Computed values

r2SCAN run on Ag2Zn8Ga [C2/m] finished: lightness (L*) = 93, a* value = 0.00, yellowness (b*) = 3, CIELAB chroma C* = 3
r2SCAN run on Ca2CuIrO6 [P21/c] finished: DOS(E_F) (with SOC) = 0.11 per eV per atom, atomisation energy per atom including spin-orbit effects = 4.98 eV atom⁻¹
r2SCAN shifted to the HSE06 gap run on LaCeBeN3 [P2_1/m] finished: long-wavelength refractive index = 2.86, electronic contribution to the dielectric constant = 8.15, n at 589 nm = 3.41, zero-frequency electronic birefringence Δn(0) = 0.146, birefringence at 589 nm = 0.263, direct absorption edge (α = 1 μm⁻¹) = 1.86 eV
r2SCAN run on ZrTa5 [Cmmm] finished: lightness (L*) = 71, a* value = 17, yellowness (b*) = 3, CIELAB chroma C* = 18
r2SCAN+rVV10 run on C18H32N4O4 [P-1] finished: avg. Bader charge (C) = 0.43 e, avg. Bader charge (H) = 0.08 e, avg. Bader charge (O) = -1.25 e, avg. Bader charge (N) = -1.32 e
r2SCAN run on Hf5MnRh4 [P4/mmm] finished: real part of the dielectric function at 633 nm = -0.62, imaginary permittivity ε″ at 633 nm = 15
r2SCAN run on Li2ThP2 [P-3m1] finished: conduction-band effective mass = 0.77 m₀
r2SCAN run on Ag9Ga2Sn [P4/mmm] finished: imaginary dielectric function ε_2 (interband only) at 0.5 eV = 86, imaginary dielectric function ε_2 (interband only) at 0.75 eV = 34, imaginary dielectric function ε_2 (interband only) at 1 eV = 37, imaginary dielectric function ε_2 (interband only) at 1.25 eV = 24, imaginary dielectric function ε_2 (interband only) at 1.5 eV = 12, imaginary dielectric function ε_2 (interband only) at 2 eV = 4.3
r2SCAN run on Sc3Bi [I4/mmm] finished: imaginary dielectric function ε_2 (interband only) at 3 eV = 13, imaginary dielectric function ε_2 (interband only) at 5 eV = 7.9
r2SCAN run on La2InN3 [C2/c] finished: splitting of the top two valence bands = 0.00 eV
r2SCAN+U run on Ba2FeV2O9 [P2_1/m] finished: conduction-band effective mass = 9.20 m₀
r2SCAN+rVV10 run on Ag4HfSe4 [I-42m] finished: avg. Bader charge (Ag) = 0.29 e, avg. Bader charge (Hf) = 1.90 e, avg. Bader charge (Se) = -0.77 e
r2SCAN shifted to the HSE06 gap run on ScNbPt2Sn2 [Pmn2_1] finished: n_a(589 nm) = 5.29, refractive index along the b axis at 589 nm = 5.30, real part of the refractive index for E ∥ c at 589 nm = 5.54
r2SCAN run on ZnIrTeO6 [P-31c], 193Ir Mössbauer resonance finished: isomer shift at Ir nuclei with respect to a metallic Ir absorber = -0.89 mm/s
r2SCAN run on RbOCN [Ima2] finished: effective mass of electrons along the crystallographic a axis = 0.54 m₀, conduction-band effective mass along b = 0.59 m₀, electron effective mass along c = 0.60 m₀
r2SCAN run on BaZn2GaSi [I4mm] finished: DOS(E_F) = 0.31 per eV per atom
r2SCAN run on Zr4In3Al [P4/mmm] finished: Zr 4d partial density of states at the Fermi level per eV per Zr atom = 0.91, In 5s partial density of states at the Fermi level per eV per In atom = 0.023, In 5p partial density of states at the Fermi level per eV per In atom = 0.19, Al 3p partial density of states at the Fermi level per eV per Al atom = 0.19
r2SCAN run on Ba4LuPt3O12 [C2/m] finished: Ba 5d partial density of states at the Fermi level per eV per Ba atom = 0.058, Lu 5d partial density of states at the Fermi level per eV per Lu atom = 0.017, Lu 4f partial density of states at the Fermi level per eV per Lu atom = 0.070, Pt 5d partial density of states at the Fermi level per eV per Pt atom = 0.99, O 2p partial density of states at the Fermi level per eV per O atom = 0.38
r2SCAN+U run on Ba2Fe2Ti4O13 [C2/m] finished: 11 component of the elastic stiffness tensor in Voigt notation = 169 GPa, 12 component of the elastic stiffness tensor in Voigt notation = 114 GPa, 13 component of the elastic stiffness tensor in Voigt notation = 89.7 GPa, 22 component of the elastic stiffness tensor in Voigt notation = 293 GPa, 23 component of the elastic stiffness tensor in Voigt notation = 101 GPa, 33 component of the elastic stiffness tensor in Voigt notation = 255 GPa
r2SCAN run on Zr7PS12 [R-3] finished: Zr 4d partial density of states at the Fermi level per eV per Zr atom = 0.58, P 3p partial density of states at the Fermi level per eV per P atom = 0.054, S 3p partial density of states at the Fermi level per eV per S atom = 0.094
HSE06 run on Ca2YbTe3 [P-3m1] finished: theoretical electronic band gap = 1.53 eV
r2SCAN+rVV10 run on Ba3SrNi [Cc] finished: 44 component of the elastic stiffness tensor in Voigt notation = 9.1 GPa, 55 component of the elastic stiffness tensor in Voigt notation = 9.3 GPa, 66 component of the elastic stiffness tensor in Voigt notation = 4.4 GPa, 15 component of the elastic stiffness tensor in Voigt notation = 0.9 GPa, 25 component of the elastic stiffness tensor in Voigt notation = 0.5 GPa, 35 component of the elastic stiffness tensor in Voigt notation = 1.4 GPa
r2SCAN+U run on monoclinic Na2Co2TeO6 finished: mean Co spin moment together with the spin it induces in its surroundings = 3 μB
r2SCAN run on La3Co4Ge4 [I-43m] finished: average volume of lanthanum atoms by Bader partitioning = 22.0 Å3, average volume of cobalt atoms by Bader partitioning = 13.9 Å3, average volume of germanium atoms by Bader partitioning = 21.1 Å3
r2SCAN run on LaHf2Rh2 [I4/mmm] finished: number of electrons in occupied 5d states per La atom = 2.1, occupied La 5d band center relative to the Fermi level = -1.98 eV, number of electrons in occupied 4f states per La atom = 0.1, occupied La 4f band center relative to the Fermi level = -1.65 eV, number of electrons in occupied 5d states per Hf atom = 2.9, occupied Hf 5d band center relative to the Fermi level = -2.25 eV
r2SCAN+U run on Ra2MnF6 [P-3m1] finished: formation energy per atom = -3.72 eV atom⁻¹
r2SCAN+rVV10 run on Rb2TiTeSeS [C2/m] finished: cell volume per atom = 35.2 Å3/atom
r2SCAN run on CaCu2GaGe [Imm2] finished: avg. Bader charge (Ca) = 1.40 e, avg. Bader charge (Cu) = -0.34 e, avg. Bader charge (Ga) = 0.04 e, avg. Bader charge (Ge) = -0.76 e
r2SCAN shifted to the HSE06 gap run on ZnV2O6 [Amm2] finished: direct absorption edge (α = 1 μm⁻¹) = 3.66 eV, theoretical onset–gap separation (E_onset − E_gap) = 0.35 eV, direct absorption edge (α = 10 μm⁻¹) = 3.94 eV, direct optical absorption coefficient α at λ = 589 nm = 0.00 per μm, ideal PCE at 0.5 μm absorber thickness (direct transitions only) = 0.9 %
r2SCAN+rVV10 run on Ge5Te6 [C2/m] finished: real part of the dielectric function at 633 nm = -5.5, imaginary permittivity ε″ at 633 nm = 37
r2SCAN run on Zn2In2O5 [P6_3/mmc] finished: cell volume per atom = 12.9 Å3/atom
r2SCAN run on RhAl7 [Fm-3m] finished: average volume of rhodium atoms by Bader partitioning = 25.0 Å3, average volume of aluminum atoms by Bader partitioning = 13.7 Å3